With G0W0 from r²SCAN (with r²SCAN's spin-orbit coupling added), we obtain for tetragonal SrPbF$_{4}$ [P4/mmm] a computed least direct gap by G0W0 with spin-orbit coupling of 7.62 eV and a computed excess of the least direct gap over the band gap by G0W0 with spin-orbit coupling of 0.83 eV.

Calculations on monoclinic HgZn$_{2}$Te$_{3}$ [Cc] with G0W0 from r²SCAN (with r²SCAN's spin-orbit coupling added) yield a computed least direct gap by G0W0 with spin-orbit coupling of 1.30 eV and a computed excess of the least direct gap over the band gap by G0W0 with spin-orbit coupling of 0.00 eV.

Calculations on monoclinic Cd$_{8}$Be$_{3}$O$_{11}$ [Cc] with G0W0 from r²SCAN (with r²SCAN's spin-orbit coupling added) yield a computed least direct gap by G0W0 with spin-orbit coupling of 2.14 eV and a computed excess of the least direct gap over the band gap by G0W0 with spin-orbit coupling of 0.00 eV.

Calculations on trigonal Na$_{2}$BaHgTe$_{2}$ [P$\bar{3}$m1] with G0W0 from r²SCAN (with r²SCAN's spin-orbit coupling added) yield a computed least direct gap by G0W0 with spin-orbit coupling of 2.09 eV and a computed excess of the least direct gap over the band gap by G0W0 with spin-orbit coupling of 0.00 eV.

With G0W0 from r²SCAN (with r²SCAN's spin-orbit coupling added), we obtain for ullmannite-type IrSbSe [P2$_{1}$3] a computed least direct gap by G0W0 with spin-orbit coupling of 1.90 eV and a computed excess of the least direct gap over the band gap by G0W0 with spin-orbit coupling of 0.25 eV.

Calculations on monoclinic CaY$_{2}$HfSe$_{6}$ [C2/m] with G0W0 from r²SCAN (with r²SCAN's spin-orbit coupling added) yield a computed least direct gap by G0W0 with spin-orbit coupling of 3.28 eV and a computed excess of the least direct gap over the band gap by G0W0 with spin-orbit coupling of 0.57 eV.

With G0W0 from r²SCAN, we obtain for Mg3V2O8 [Cmce] a computed least direct gap by G0W0 with spin-orbit coupling of 5.88 eV and a computed excess of the least direct gap over the band gap by G0W0 with spin-orbit coupling of 0.00 eV.

With G0W0 from r²SCAN (with r²SCAN's spin-orbit coupling added), we obtain for Au2TeCl6 [C2/m] a computed least direct gap by G0W0 with spin-orbit coupling of 3.25 eV and a computed excess of the least direct gap over the band gap by G0W0 with spin-orbit coupling of 0.08 eV.